First-principles data

* PdBa<sub>2</sub>PH (space group P2<sub>1</sub>/m, no. 11), (010)-oriented surface, 8.8 Å film: r2SCAN theoretical E<sub>gap</sub> 1.20 eV
* CoRu<sub>2</sub>Mn<sub>3</sub>As<sub>3</sub> (space group Amm2, no. 38): PBEsol bulk modulus B<sub>0</sub> 184 GPa
* AlGaLa (space group P6<sub>3</sub>/mmc, no. 194), Pb<sub>Ga</sub> center, 1 in 8: LDA DOS within ~0.4 eV of E<sub>F</sub> 0.605 states/eV per atom
* ZnSr<sub>2</sub>NAs (space group P2<sub>1</sub>/m, no. 11), (010)-oriented surface, 4.0 Å film: MS-PBEl electron affinity (EA) 1.79 eV
* V3Mo (space group Cmcm), (110) surface, 14.6 Å film: HSE06 (remark: doubtful: it includes the strain energy of another functional's geometry) surface energy per unit area 2.96 J m⁻²
* Pd<sub>3</sub>Se<sub>4</sub> (space group C2/m, no. 12): HSE12s theoretical E<sub>gap</sub> 0.00 eV
* InAu<sub>5</sub>Cu<sub>3</sub> (space group Imm2, no. 44): HISS theoretical E<sub>gap</sub> 0.00 eV
* CaSnO3 (space group R-3), Hf substituting for Ca, 1 in 6: PBEsol (remark: doubtful: two programs disagree under PBEsol) substitution energy E<sub>sub</sub> -0.19 eV
* Pd<sub>4</sub>Sr<sub>2</sub>As<sub>3</sub> (space group I-4m2, no. 119), (100)-oriented surface, 8.5 Å film: r2SCAN (remark: doubtful) DOS within ~0.2 eV of E<sub>F</sub> 0.469 states/eV per atom
* Zn<sub>6</sub>Ti (space group R-3m, no. 166), (0001)-oriented surface, 20.7 Å film: LDA (remark: doubtful: it includes the strain energy of another functional's geometry) surface energy per unit area 1.63 J m⁻²
* MgLa2GeO6 (space group R-3), Sn substituting for Mg, 1 in 4: LDA (remark: doubtful: it includes the strain energy of another functional's geometry) substitution energy E<sub>sub</sub> 6.38 eV
* In2Al2AsSb3 (space group P1), (010) surface, 6.6 Å film: HSE12s theoretical direct band gap 0.782 eV
* LaK<sub>2</sub>O<sub>6</sub>I (space group Fm-3m, no. 225), N<sub>O</sub> center, 16.7% N: EV93 theoretical max. energy gap near E<sub>F</sub> 1.618 eV, theoretical electronic gap between occupied and empty levels 0.000 eV
* Hg3Zn2SeTe4 (space group Imm2), (010) surface, 4.4 Å film: HSE06 surface energy per unit area 0.13 J m⁻²
* NiCa<sub>2</sub> (space group Pnma, no. 62), (010)-oriented surface, 9.9 Å film: HSE06 theoretical E<sub>gap</sub> 0.00 eV
* Al<sub>5</sub>NiCo<sub>2</sub>Ir<sub>2</sub>, (110)-oriented film, about 8 Å thick ({101} on the underlying tetragonal axes), with Si for the outermost Al: vdW-DF3-opt2 DOS within ~0.2 eV of E<sub>F</sub> 0.498 states/eV per atom
* Bi<sub>2</sub>Sr<sub>5</sub>O<sub>2</sub> (space group P4/mmm, no. 123), Ca<sub>Sr</sub> center (14-fold site), 1 in 20: r2SCAN substitution energy E<sub>sub</sub> -0.18 eV
* Zn<sub>2</sub>PdZr<sub>2</sub> (space group P4/mbm, no. 127): GAM DOS within ~0.4 eV of E<sub>F</sub> 0.860 states/eV per atom
* BiGa (space group P2/m, no. 10): PBEsol cell volume per atom 25.0 Å^3/atom
* TaFe2Pt (space group I-4m2), Mn substituting for Fe (site 1 of 2), 1 in 18: PBEsol DOS within ~0.4 eV of E<sub>F</sub> 0.898 states/eV per atom, spin polarization near the Fermi level -43.88 %, total magnetization of the cell 32.71 μ_B, maximum spin magnetic moment on a single atom 2.408 μ_B
* CoLaC (space group P2<sub>1</sub>/c, no. 14), (010)-oriented surface, 12.5 Å film: LDA theoretical E<sub>gap</sub> 0.00 eV
* Bi<sub>2</sub>Mg<sub>4</sub>N (space group I4/mmm, no. 139), (100)-oriented surface, 6.5 Å film: PBEsol workfunction 4.14 eV
* MgGe<sub>2</sub>O<sub>5</sub> (space group C2/c, no. 15), Sb<sub>Ge</sub> center (4-fold site), 1 in 8: BEEF-vdW total magnetization of the cell 0.925 μ_B, maximum spin magnetic moment on a single atom 0.169 μ_B
* Al<sub>5</sub>CuTi (space group R3m, no. 160), O<sub>i</sub> (q = 0) center, 28-atom cell, from the pure elements: HSE06 (remark: doubtful: it includes the strain energy of another functional's geometry) formation energy -2.71 eV